Q: What does r²SCAN give for interstitial Zn diffusion in RuSi (Pm3̄m, #221)?
A: The magnetic moment of Zn at the transition state is 0 Bohr magnetons, the saddle-point relaxation volume is 25.3 Å³, the d_min(Zn-Si) at the TS is 2.11 angstrom and the d_min(Zn-Ru) at the TS is 2.32 angstrom.

Task: estimate the DD-PBE0 on HSE06 geometries result for Sc on Al's site next to interstitial N in wurtzite AlN (P63mc) (charge +1, spin 1, about Cs symmetry, nucleus: N with 1 N at 1.26 Å, 2 Al at 1.91 Å and 1 Sc at 2.44 Å, part of the defect, 1.26 Å from the atom with the most spin).
Answer: ¹⁴N isotropic hyperfine coupling constant 8.08 MHz, dipolar hyperfine coupling T of ¹⁴N (A∥ = A_iso + 2T) -9.77 MHz, e²Qq/h (¹⁴N) -1.37 MHz and Voronoi atomic spin population ρ 0.694 electrons

Task: estimate the LAK on r2SCAN geometries result for an O atom (bonded to 3 In; 2.84 Å from the defect) at interstitial H (charge -1; as H on metal; nearest metals In at 1.8 Å, In at 1.9 Å, In at 2.9 Å, In at 3.2 Å and In at 3.3 Å) in amorphous In-Ga oxide (In:Ga = 3:1) (remark: such values missed their lab check; a learned potential made the glass; usually not the lowest form at this charge).
Answer: ¹⁷O C_Q 6.16 MHz

Task: estimate the PBEsol result for La:HfO₂ in the antipolar Pbca phase, 6.25 cation% La, with compensating V_O on 1.56% of O sites (film constrained in plane to the (001) net of the polar phase, biaxially strained by +2%, own lowest-energy orientation, alloy modeled by one Hf₃₀La₂O₆₃ SQS) (remark: not checked against measurements).
Answer: shortest lattice parameter of the pseudocubic cell 4.948 angstrom, median of the three pseudocubic lattice parameters 5.145 angstrom and longest edge of the pseudocubic cell 5.364 angstrom